First-principles data

According to the Boltzmann equation for a metal (r2SCAN, scaled by Ziman's formula, with PBEsol's spin-orbit correction), Hf5Zr2N2 (C2/m) has a phonon-limited resistivity at 77 K by Ziman's formula of 26.93 μΩ cm.
At the the Boltzmann equation for a metal (r2SCAN, scaled by Ziman's formula, with PBEsol's spin-orbit correction) level, YSbSe (P4/nmm) (spin-orbit: if heavy) shows a phonon-limited resistivity at 77 K by Ziman's formula of 3.58 μΩ cm.
At the the Boltzmann equation for a metal (r2SCAN, scaled by Ziman's formula, with PBEsol's spin-orbit correction) level, InTe (P63/mmc) (spin-orbit: if heavy) shows a phonon-limited resistivity at 77 K by Ziman's formula of 6.47 μΩ cm.
According to the Boltzmann equation for a metal (r2SCAN, scaled by Ziman's formula, with PBEsol's spin-orbit correction), Ta3Tc (P4/mmm) (spin-orbit: if heavy) has a phonon-limited resistivity at 77 K by Ziman's formula of 1.24 μΩ cm.
At the the Boltzmann equation for a metal (r2SCAN, scaled by Ziman's formula, with PBEsol's spin-orbit correction) level, ScHfZrN3 (I4mm) (spin-orbit: if heavy) shows a phonon-limited resistivity at 77 K by Ziman's formula of 1.11 μΩ cm.
According to the Boltzmann equation for a metal (r2SCAN, scaled by Ziman's formula, with PBEsol's spin-orbit correction), In3Te (R-3m) (spin-orbit: if heavy) has a phonon-limited resistivity at 77 K by Ziman's formula of 5.71 μΩ cm.
At the the Boltzmann equation for a metal (r2SCAN, scaled by Ziman's formula, with PBEsol's spin-orbit correction) level, Sc4Sb3Se (Cmmm) shows a phonon-limited resistivity at 77 K by Ziman's formula of 3.07 μΩ cm.
At the the Boltzmann equation for a metal (r2SCAN, scaled by Ziman's formula, with PBEsol's spin-orbit correction) level, CuSbSe (Pmn21) shows a phonon-limited resistivity at 77 K by Ziman's formula of 11.17 μΩ cm.
According to the Boltzmann equation for a metal (r2SCAN, scaled by Ziman's formula, with PBEsol's spin-orbit correction), BiSc5Se4 (Immm) has a phonon-limited resistivity at 77 K by Ziman's formula of 18.46 μΩ cm.
At the the Boltzmann equation for a metal (r2SCAN, scaled by Ziman's formula, with PBEsol's spin-orbit correction) level, Ba3BiO (Pm-3m) shows a phonon-limited resistivity at 77 K by Ziman's formula of 9.42 μΩ cm.
According to the Boltzmann equation for a metal (r2SCAN, scaled by Ziman's formula, with PBEsol's spin-orbit correction), Ta2Mo4C3N3 (Imm2) (spin-orbit: if heavy) has a phonon-limited resistivity at 77 K by Ziman's formula of 0.62 μΩ cm.
At the the Boltzmann equation for a metal (r2SCAN, scaled by Ziman's formula, with PBEsol's spin-orbit correction) level, NbW7 (P4/mmm) shows a phonon-limited resistivity at 77 K by Ziman's formula of 0.81 μΩ cm.